Calculated properties

Formula & Space group & Theory & Result \\
\hline
La$_2$Rh$_5$InB$_2$ & P4/mbm, tetragonal & r2SCAN meta-GGA & La 5d projected DOS at the Fermi level (states/eV per La atom) 0.22; La 4f projected DOS at the Fermi level (states/eV per La atom) 0.028; Rh 4d projected DOS at the Fermi level (states/eV per Rh atom) 0.40; In 5s projected DOS at the Fermi level (states/eV per In atom) 0.038; In 5p projected DOS at the Fermi level (states/eV per In atom) 0.32; B 2p projected DOS at the Fermi level (states/eV per B atom) 0.19 \\
CaNiCu$_2$ & R$\bar{3}$m, rhombohedral & r2SCAN meta-GGA & Ca 3d projected DOS at the Fermi level (states/eV per Ca atom) 0.26; Ni 3d projected DOS at the Fermi level (states/eV per Ni atom) 0.68; Cu 3d projected DOS at the Fermi level (states/eV per Cu atom) 0.12 \\
NiSe$_2$Br & C2/m, monoclinic & r2SCAN+rVV10 & Ni 3d projected DOS at the Fermi level (states/eV per Ni atom) 0.42; Se 4p projected DOS at the Fermi level (states/eV per Se atom) 0.30; Br 4p projected DOS at the Fermi level (states/eV per Br atom) 0.56 \\
V$_2$CrCo$_3$ & Cmmm, orthorhombic & r2SCAN meta-GGA & V 3d projected DOS at the Fermi level (states/eV per V atom) 1.56; Cr 3d projected DOS at the Fermi level (states/eV per Cr atom) 0.77; Co 3d projected DOS at the Fermi level (states/eV per Co atom) 0.34 \\
HfRe2 & P63/mmc & r2SCAN meta-GGA & Hf 5d projected DOS at the Fermi level (states/eV per Hf atom) 0.48; Re 5d projected DOS at the Fermi level (states/eV per Re atom) 0.68 \\
CaLa2ZnN & P4/mmm & r2SCAN+rVV10 & Ca 3d projected DOS at the Fermi level (states/eV per Ca atom) 0.43; La 5d projected DOS at the Fermi level (states/eV per La atom) 1.21; La 4f projected DOS at the Fermi level (states/eV per La atom) 0.082; Zn 3d projected DOS at the Fermi level (states/eV per Zn atom) 0.012; N 2p projected DOS at the Fermi level (states/eV per N atom) 0.044 \\
CrFeIr2 & Pmmm & r2SCAN meta-GGA & Cr 3d projected DOS at the Fermi level (states/eV per Cr atom) 0.38; Fe 3d projected DOS at the Fermi level (states/eV per Fe atom) 0.40; Ir 5d projected DOS at the Fermi level (states/eV per Ir atom) 0.45 \\
LuNiOsSi$_2$ & I$\bar{4}$m2, tetragonal & r2SCAN meta-GGA & Lu 5d projected DOS at the Fermi level (states/eV per Lu atom) 0.51; Lu 4f projected DOS at the Fermi level (states/eV per Lu atom) 0.003; Ni 3d projected DOS at the Fermi level (states/eV per Ni atom) 0.28; Os 5d projected DOS at the Fermi level (states/eV per Os atom) 0.47; Si 3p projected DOS at the Fermi level (states/eV per Si atom) 0.17 \\
2H-Y$_2$Ni$_7$ & - & r2SCAN meta-GGA & Y 4d projected DOS at the Fermi level (states/eV per Y atom) 0.38; Ni 3d projected DOS at the Fermi level (states/eV per Ni atom) 0.79 \\
PdAu4Zn3 & I4/mmm & r2SCAN meta-GGA & Pd 4d projected DOS at the Fermi level (states/eV per Pd atom) 0.17; Au 5d projected DOS at the Fermi level (states/eV per Au atom) 0.080; Zn 3d projected DOS at the Fermi level (states/eV per Zn atom) 0.005 \\
MgCu2-type PrOs$_2$ & - & r2SCAN meta-GGA & Pr 5d projected DOS at the Fermi level (states/eV per Pr atom) 0.33; Os 5d projected DOS at the Fermi level (states/eV per Os atom) 1.47 \\
Y$_{12}$Co$_6$Sn & Im$\bar{3}$, cubic & r2SCAN meta-GGA & Y 4d projected DOS at the Fermi level (states/eV per Y atom) 0.50; Co 3d projected DOS at the Fermi level (states/eV per Co atom) 0.45; Sn 5s projected DOS at the Fermi level (states/eV per Sn atom) 0.004; Sn 5p projected DOS at the Fermi level (states/eV per Sn atom) 0.094 \\
NbRuTe4 & Pmn21 & r2SCAN+rVV10 & Ru 4d projected DOS at the Fermi level (states/eV per Ru atom) 0.71; Nb 4d projected DOS at the Fermi level (states/eV per Nb atom) 0.49; Te 5s projected DOS at the Fermi level (states/eV per Te atom) 0.011; Te 5p projected DOS at the Fermi level (states/eV per Te atom) 0.37 \\
Hf3Pd2PtAl3 & P-6 & r2SCAN meta-GGA & Hf 5d projected DOS at the Fermi level (states/eV per Hf atom) 0.79; Pd 4d projected DOS at the Fermi level (states/eV per Pd atom) 0.15; Pt 5d projected DOS at the Fermi level (states/eV per Pt atom) 0.20; Al 3p projected DOS at the Fermi level (states/eV per Al atom) 0.27 \\
W$_3$Rh$_5$ & Cmmm, orthorhombic & r2SCAN meta-GGA & W 5d projected DOS at the Fermi level (states/eV per W atom) 0.82; Rh 4d projected DOS at the Fermi level (states/eV per Rh atom) 0.68 \\
V7C3 & Pnma & r2SCAN meta-GGA & V 3d projected DOS at the Fermi level (states/eV per V atom) 0.77; C 2p projected DOS at the Fermi level (states/eV per C atom) 0.077 \\
Mg$_6$Al$_7$ & R$\bar{3}$m, rhombohedral & r2SCAN meta-GGA & Al 3p projected DOS at the Fermi level (states/eV per Al atom) 0.33 \\
Cr$_5$Te$_2$Se$_6$ & C2/m, monoclinic & r2SCAN meta-GGA & Cr 3d projected DOS at the Fermi level (states/eV per Cr atom) 0.28; Te 5s projected DOS at the Fermi level (states/eV per Te atom) 0.009; Te 5p projected DOS at the Fermi level (states/eV per Te atom) 0.40; Se 4p projected DOS at the Fermi level (states/eV per Se atom) 0.29 \\
Co$_4$IrGa$_5$ & P4/mmm, tetragonal & r2SCAN meta-GGA & Co 3d projected DOS at the Fermi level (states/eV per Co atom) 0.44; Ir 5d projected DOS at the Fermi level (states/eV per Ir atom) 0.21; Ga 4s projected DOS at the Fermi level (states/eV per Ga atom) 0.012; Ga 4p projected DOS at the Fermi level (states/eV per Ga atom) 0.10 \\
Ag$_3$P$_2$S$_8$ & P$\bar{3}$m1, trigonal & r2SCAN+rVV10 & Ag 4d projected DOS at the Fermi level (states/eV per Ag atom) 0.19; P 3p projected DOS at the Fermi level (states/eV per P atom) 0.011; S 3p projected DOS at the Fermi level (states/eV per S atom) 0.24 \\
VRh3Ge2 & Imma & r2SCAN meta-GGA & V 3d projected DOS at the Fermi level (states/eV per V atom) 0.86; Rh 4d projected DOS at the Fermi level (states/eV per Rh atom) 0.26; Ge 4s projected DOS at the Fermi level (states/eV per Ge atom) 0.026; Ge 4p projected DOS at the Fermi level (states/eV per Ge atom) 0.10 \\
Ba$_8$PtP$_2$ & C2/m, monoclinic & r2SCAN meta-GGA & Ba 5d projected DOS at the Fermi level (states/eV per Ba atom) 0.46; Pt 5d projected DOS at the Fermi level (states/eV per Pt atom) 0.030; P 3p projected DOS at the Fermi level (states/eV per P atom) 0.16 \\
Hf2NiPt5 & Pbam & r2SCAN meta-GGA & Hf 5d projected DOS at the Fermi level (states/eV per Hf atom) 0.033; Ni 3d projected DOS at the Fermi level (states/eV per Ni atom) 0.049; Pt 5d projected DOS at the Fermi level (states/eV per Pt atom) 0.021 \\
Gd$_2$YMg$_3$Pd$_2$Au & Amm2, orthorhombic & r2SCAN meta-GGA & Gd 5d projected DOS at the Fermi level (states/eV per Gd atom) 1.23; Gd 4f projected DOS at the Fermi level (states/eV per Gd atom) 0.058; Y 4d projected DOS at the Fermi level (states/eV per Y atom) 1.22; Pd 4d projected DOS at the Fermi level (states/eV per Pd atom) 0.12; Au 5d projected DOS at the Fermi level (states/eV per Au atom) 0.064 \\